Task: estimate the r²SCAN+rVV10 result for barium zinc arsenide (Ba2Zn2As3) in C2/m.
Answer: mh* along b 0.22 m₀, hole effective mass at 10° from the normal to the ab plane 0.53 m₀ and hole eff. mass (10° from a) 9.9 m₀

Q: What does r2SCAN give for Li2CaSiS4 in I-42m?
A: The basal-plane hole effective mass is 0.68 m₀ and the hole effective mass along the c axis is 1.2 m₀.

Task: estimate the r²SCAN+rVV10 result for CsInSnCl6 in P312.
Answer: basal-plane hole effective mass 18 m₀ and hole effective mass along the c axis 46 m₀

Task: estimate the r²SCAN+rVV10 result for cesium tantalum sulfide (CsTaS3) in P63mc.
Answer: basal-plane hole effective mass 1.2 m₀ and hole effective mass along the c axis 1.3 m₀

Task: estimate the r²SCAN+rVV10 result for potassium lanthanum cerium sulfide (K3LaCe2S6) in C2/m.
Answer: mh* along b 38 m₀ and mh* along a 38 m₀

Q: What does r²SCAN+rVV10 give for Pb2SBr2 in Cmcm?
A: The hole effective mass along the c axis is 0.44 m₀, the mh* along b is 2.5 m₀ and the mh* along a is 4.5 m₀.

Task: estimate the r²SCAN+rVV10 result for zinc indium sulfide (Zn2In2S5) in P63mc.
Answer: basal-plane hole effective mass 0.59 m₀

Q: What does r²SCAN+rVV10 give for BiSF in Pnma?
A: The mh* along a is 0.82 m₀, the mh* along b is 0.94 m₀ and the hole effective mass along the c axis is 0.95 m₀.

Task: estimate the r2SCAN result for marcasite LiO2 in Pnnm.
Answer: mh* along b 1.3 m₀, mh* along a 3.8 m₀ and hole effective mass along the c axis 5.6 m₀

Q: What does r2SCAN give for La6RhGe2S14 in P1?
A: The hole effective mass at 16° from [1−1−1] is 3.8 m₀, the hole effective mass at 15° from [110] is 5.6 m₀ and the hole effective mass at 20° from [101] is 10 m₀.

Q: What does r2SCAN give for titanium tin oxide (TiSn7O16) in Immm?
A: The mh* along a is 1.5 m₀, the mh* along b is 1.5 m₀ and the hole effective mass along the c axis is 2.0 m₀.

Task: estimate the r²SCAN+rVV10 result for PHF2 in P212121.
Answer: mh* along a 0.51 m₀, mh* along b 6.7 m₀ and hole effective mass along the c axis 7.6 m₀

Task: estimate the r2SCAN result for orthorhombic perovskite potassium calcium fluoride.
Answer: mh* along b 16 m₀, hole effective mass along the c axis 17 m₀ and mh* along a 17 m₀

Q: What does r²SCAN+rVV10 give for RbNpSeS in R3m?
A: The basal-plane hole effective mass is 0.96 m₀.

Q: What does r²SCAN+rVV10 give for Y2AtBr2 in C2/m?
A: The mh* along b is 5.5 m₀, the hole effective mass at 19° from the normal to the bc plane is 15 m₀ and the mh* (19° from c) is 20 m₀.

Task: estimate the r²SCAN+U result for LaMnGeO5 in P-1.
Answer: mh* along b 1.4 m₀ and hole effective mass at 2° from the normal to the ab plane 44 m₀

Q: What does r²SCAN+rVV10 give for barium magnesium sulfide (Ba2MgS3) in Pnma?
A: The hole effective mass along the c axis is 0.76 m₀, the mh* along a is 1.7 m₀ and the mh* along b is 4.2 m₀.

Q: What does r2SCAN give for Ba2HoO3Cl in P4/nmm?
A: The basal-plane hole effective mass is 1.1 m₀.

Q: What does r²SCAN+rVV10 give for rubidium bismuth neptunium selenide (Rb3BiNp2Se6) in C2/m?
A: The mh* along b is 2.7 m₀, the hole effective mass at 15° from the normal to the bc plane is 5.5 m₀ and the mh* (15° from c) is 10 m₀.

Task: estimate the r²SCAN+rVV10 result for Tl3TiSb3S8 in R-3m.
Answer: basal-plane hole effective mass 0.33 m₀ and hole effective mass along the c axis 0.62 m₀

Task: estimate the r²SCAN+rVV10 result for C13H10BrNO2 in P-1.
Answer: mh* along a 2.3 m₀ and hole effective mass mh* at 7° from the b* axis 46 m₀

Task: estimate the r²SCAN+rVV10 result for La3NSe3 in P21/c.
Answer: mh* along b 1.1 m₀, hole eff. mass (9° from a) 1.6 m₀ and hole effective mass at 9° from the normal to the ab plane 11 m₀

Task: estimate the r²SCAN+U result for Cs2UI4F2 in C2/m.
Answer: mh* along b 1.6 m₀, hole effective mass at 24° from the normal to the ab plane 2.9 m₀ and m*h (∥ [10−1]) 6.2 m₀

Q: What does r2SCAN give for thallium chromium plutonium oxide (TlCrPuO6) in P-31c?
A: The basal-plane hole effective mass is 1.7 m₀ and the hole effective mass along the c axis is 6.0 m₀.